r2SCAN+rVV10 run on β-HfNI finished: rms displacement at 298 K (Hf, c) = 0.073 Å, rms displacement at 298 K (Hf, perpendicular to c) = 0.063 Å, rms displacement at 298 K (N, c) = 0.078 Å, rms displacement at 298 K (N, perpendicular to c) = 0.074 Å, rms displacement at 298 K (I, c) = 0.089 Å, rms displacement at 298 K (I, perpendicular to c) = 0.083 Å
r²SCAN run on SrWON2 in Pca21, at 300 K finished: cubic forces at classical thermal displacements percent of harmonic = 13, four phonon percent of heat carrying phonons scattering = 7, tunnelling percent of conductivity = 8